Simulation summary

gaseous Mo(N(CH3)2)4, 10 Pa in 100 Pa of N2
functional: unimolecular rate theory on PBE0-D3(BJ)
remark: the same calculation in ωB97M-V missed its lab check on main-group rates
log10 of an upper bound on the total one-step unimolecular decomposition rate in s⁻¹ at 100 °C: -4.0
log10 of an upper bound on the total one-step unimolecular decomposition rate in s⁻¹ at 200 °C: 0.7
log10 of an upper bound on the total one-step unimolecular decomposition rate in s⁻¹ at 300 °C: 4.1
log10 of an upper bound on the total one-step unimolecular decomposition rate in s⁻¹ at 400 °C: 6.2
minimum possible temperature for the overall single-step unimolecular decomposition rate to reach 0.01 s⁻¹: 135 °C

Si₂H₆(ads) → SiH₃SiH₂(ads) + H(ads) on C54 TiSi₂(111) (Si termination, CH₃CH(CH₃)O precoverage 4.4 nm⁻²), 1.36 nm² cell
functional: RPBE//rev-vdW-DF2
remark: not checked against measurements; the surface itself rearranges; the layer rearranges into a lower form than its reference; an adsorbed state may be short-lived; the layer rearranges into a higher form than its reference, and a lower one may exist; the layer has a lower arrangement that the search missed; the search may have missed a lower arrangement of the layer
reaction energy E_rxn, non-interacting separate adsorbates: 1.60 eV

Ag substituting for Ru at the Σ3 (112)[1-10] symmetric tilt grain boundary in CsCl-type RuAl, 1.15 solute atoms per nm²
functional: r²SCAN
remark: not checked against measurements; the solute's site lies off the boundary plane
ΔE_seg, most stable site, referenced to the like site in bulk RuAl (negative for binding): -0.01 eV

gas-phase TS for protolytic formation of WOCl₃I from WOCl₄ and HI with release of HCl, singlet path
functional: ωB97X-D3(BJ)
forming H–Cl bond length: 1.50 Å
Mayer bond order between the bond-forming H and Cl atoms: 0.51

gaseous IrMeCl3⁻, singlet, anion of: trichloro(methyl)iridium
functional: ωB97M-V//ωB97X-D3(BJ)
remark: a ground state's spin is unsure
electronic energy of the triplet state with respect to the singlet state: 0.01 eV

bimolecular oxidative-addition reaction between Rh(CH₂CHCH₂)(CO)(g) and CH₃CH₂I(g) producing Rh(CH₂CHCH₂)(C₂H₅)I(CO)(g)
functional: transition-state theory with Eckart tunneling on PW6B95-D3(BJ)//ωB97X-D3(BJ)
remark: the same calculation in ωB97M-V missed its lab check on rates; overstated, as the saddle lies below the reactants; may be far slower at low pressure; backside and radical paths weren't searched
log₁₀[k_∞(100 °C)/(cm³ molec⁻¹ s⁻¹)]: -11.8
log₁₀[k_∞(200 °C)/(cm³ molec⁻¹ s⁻¹)]: -12.6
log₁₀[k_∞(300 °C)/(cm³ molec⁻¹ s⁻¹)]: -13.1
log₁₀[k_∞(400 °C)/(cm³ molec⁻¹ s⁻¹)]: -13.5

gaseous Rh(NMe2), name: (dimethylamido)rhodium
functional: binary-encounter-Bethe (BEB) theory on Hartree-Fock orbitals with an ωB97M-V threshold
remark: not checked against measurements; Hartree-Fock's electronic state may differ from DFT's
total electron-impact ionization cross section at 8 eV: 0.143 Å²
total electron-impact ionization cross section at 10 eV: 0.787 Å²
total electron-impact ionization cross section at 12 eV: 1.62 Å²
total electron-impact ionization cross section at 15 eV: 3.27 Å²
total electron-impact ionization cross section at 20 eV: 6.37 Å²
total electron-impact ionization cross section at 30 eV: 10.6 Å²

Co substituting for Si at the Σ3 (112)[1-10] symmetric tilt grain boundary in fluorite CoSi2, 0.96 solute atoms per nm²
functional: r²SCAN + Landauer transport
remark: this method missed its lab check on pure metals' clean boundaries; what a magnetic solute adds depends strongly on the functional; the functionals differ on the solute's moment; may not be converged
spin-resolved specific resistance (spin up): 3.50 fΩ m²
spin-resolved specific resistance (spin down): 3.62 fΩ m²